Calculated properties

## gas-phase reaction AlH2Br → AlHBr + H
a collision-limit estimate on ωB97M-V//PBE0-D3(BJ) with Lindemann falloff results
remark: not checked against measurements
upper bound on the rate constant as log10(k/s⁻¹), 300 °C, 100 Pa N₂: -19.8

## O dangling bond (backed by one Si) with added OH near the interface of SiO2 on Si(001), 4.0 Å from interface 1 on the amorphous SiO₂ side
HISS results
remark: one site in one model; the site was built around H, so may be tight; a lower structure may be missing; not checked against measurements
passivation reaction energy (negative if exothermic) exchanging atoms with O2 molecules and H2 molecules (Fermi level at mid-gap of Si): -0.52 eV
ΔE_rxn for passivation (H₂O in, 1/2 H₂ out, EF at Si midgap, neg. = exothermic): 2.24 eV

## free-standing (001) slab of monoclinic (P21/c) Hf₀.₅Zr₀.₅O₂ with 6 cation layers, Hf planes alternating with Zr planes, H₂O coverage: 3 per 27 Å² cell on each face
r2SCAN+rVV10 results
remark: not checked against measurements; some molecules are loosely bound and turn easily; sensitive to the arrangement of H; the k-mesh can miss a band edge
ionization potential (IP) at the face with the higher vacuum level: 5.97 eV
IP (surface with the lower vacuum level): 5.73 eV
depth of the conduction band minimum below the higher of the two surface vacuum levels: 1.59 eV
lower-vacuum-level-side electron affinity: 1.35 eV
calculated band gap Eg (counting any surface states): 4.38 eV

## amorphous In-Ga-Zn oxide (In:Ga:Zn = 2:3:1), In atom (bonded to 6 O; 3.59 Å from the defect) at an O vacancy holding two H (charge +2; as one H on metal and a hydroxyl; the missing O was bonded to 1 In and 2 Ga; nearest metals Ga at 2.0 Å, In at 2.0 Å, Ga at 2.5 Å, Zn at 3.5 Å and Ga at 3.5 Å)
r²SCAN results
remark: not checked against measurements; a learned potential made the glass; without the cell's charged background, about 0.2 eV higher per unit of positive charge; with the core hole its sign may differ
initial-state contribution to the In 1s binding energy shift from the average over In atoms in the defect-free film: -0.13 eV
initial-state indium 1s core-electron binding energy minus that of the same atom without the defect: -0.07 eV

## a-InGaZnO₄ (cooling rate 3 K/ps), O atom (bonded to 1 In, 1 Ga and 2 Zn at 1.94 to 2.14 Å), quenched sample no. 8, free of defects
HSE06 on r2SCAN geometries results
remark: such values missed their lab check; a learned potential made the glass
¹⁷O quadrupolar coupling constant C_Q: 2.47 MHz

## gas-phase dissociation Si(allyl)Cl3⁺ → Si(allyl)Cl2⁺ + Cl
ωB97M-V//ωB97X-D3(BJ) results
remark: not checked against measurements
fragmentation energy at 0 K: 2.54 eV

## Ge dangling bond back-bonded to three Ge atoms near the SiO₂/Ge(001) interface, 1.1 Å into the Ge from interface 2, total charge 0, reaction: Ge• + H2 → Ge-H + H
r2SCAN+rVV10 results
remark: one path at one site in one model; not checked against measurements
initial-state energy, EIS, with the lone neutral dangling bond and H₂ in the gas phase as the energy zero: -0.12 eV
reaction energy for infinitely separated reactants and products: 1.53 eV

## amorphous oxide with a metal composition of In:Ga:Zn = 5:1:3, Ga atom (bonded to 4 O at 1.83 to 1.87 Å), quenched sample no. 1, free of defects
HSE06 on r2SCAN geometries results
remark: such values missed their lab check; a learned potential made the glass
quadrupole interaction constant C_Q of the ⁷¹Ga nucleus: 17.7 MHz